First-principles data

With r2SCAN+rVV10, we obtain for the band of the O-H stretch of weakly hydrogen-bonded OH bonded to Hf and Si (one mode per cell) at the reacting site after the step Hf-O-H* + AlMe3 → Hf-O-AlMe2* + CH4 (earlier: HfCl4 binds at O-H and loses Cl as HCl, then H2O replaces the grafted group's Cl with OH, releasing HCl (three times)) on α-cristobalite SiO2(101) with a single-silanol density of 4.9 nm⁻² (A_cell = 1.6 nm²) (remark: not checked against measurements; the product may have lower forms) an infrared intensity I⊥ (per cell, field perpendicular to the surface plane) of 0.8 km/mol. Calculations on the band of the antisymmetric N-H stretch of NH2 bonded to Hf and N (one mode per cell) at the reacting site after the step N-HfCl3* + N2H4 → N-HfCl2(NHNH2)* + HCl (earlier: HfCl4 binds at N-H and loses Cl as HCl) on β-Si3N4(0001) with 6.0 NH2 and 6.0 NH per nm² (1.5 nm² cell) with PBEsol (remark: not checked against measurements; the product may have lower forms) yield an infrared intensity I⊥ (per cell, field perpendicular to the surface plane) of 4.6 km/mol. Calculations on the band of the rock of BH2 bonded to Ge and Si (one mode per cell) at the reacting site after the step BH3(g) → BH2* + H* (at the two atoms of one dimer (bare Si and bare Ge)) on otherwise H-covered Si(001)-2×1 (2.4 nm² cell) with r2SCAN+rVV10 (remark: not checked against measurements; other bonds also changed, which the equation doesn't show; the product may have lower forms) yield an infrared intensity I⊥ (per cell, field perpendicular to the surface plane) of 0.0 km/mol. With r2SCAN+rVV10, we obtain for the band of the bend of CH bonded to two C and Pt (the 6th highest in wavenumber of 7 such; 2 modes per cell) at the reacting site after the step Pt(MeCp)Me3 → Pt(MeCp)Me2* + Me* on Ru(0001) + 1/4 ML O (hcp hollows, 2×2) (A_cell = 1.0 nm²) (remark: not checked against measurements; the product may have lower forms) an infrared intensity I⊥ (per cell, field perpendicular to the surface plane) of 4.9 km/mol.